The point defect As_i in ZnMgSe2 in P-4m2 (alloy with an ordered atomic arrangement) was studied in r²SCAN+rVV10 (remark: the guest may have taken a host atom's site), where its net atomic charge of As from Bader analysis, defect charge state +3 equals 0.59 e and its net atomic charge of As from Bader analysis, defect charge state +2 equals 0.34 e.

A neutral As atom on C's site in unterminated diamond(001) surface in its 2×1 reconstruction (periodic surface cell, 1.01 nm²) was studied in r²SCAN+rVV10 (remark: a carrier lies partly on the slab's underside; the reference's carrier lies at the surface, so it depends on that one's depth), where its Bader charge of the As atom (in the third atomic layer (between the dimer rows)) equals 1.62 e, its Bader charge of the As atom (in the fourth atomic layer (between the dimer rows)) equals 1.61 e and its sixth-layer As Bader charge equals 1.71 e.

Within r2SCAN meta-GGA, the point defect As_i in inverse spinel zinc orthostannate in P4122 (remark: the guest may have taken a host atom's site) is found to have a net atomic charge of As from Bader analysis, defect charge state +5 of 2.82 e.